Calculated properties

[PBEsol] Ga3NPAs (space group P3m1, trigonal): average DOS within approximately ±0.2 eV of the Fermi level = 0.094 states/eV per atom